DFT results

clean NiAl(110), surface Ni atom (bonded to 6 Al and 4 Ni, and to C of the adsorbate; 0.1 Å below the adsorbate-free surface's top heavy atom; one of 2 alike) beside intact adsorbed CH3, coverage 1.08 per nm² by r2SCAN ΔSCF on r2SCAN+rVV10 geometries (remark: its lab check passed, but had no case like this) => core-level Ni 2p3/2 binding energy (from the Fermi level, calibrated to one measured line) 852.56 eV, core-level Ni 2p3/2 binding-energy shift (relative to the substrate's own line) -0.32 eV, initial-state part of the Ni 2p3/2 shift (relative to the substrate's own line) -0.24 eV, final-state (screening) part of the Ni 2p3/2 shift (relative to the substrate's own line) -0.08 eV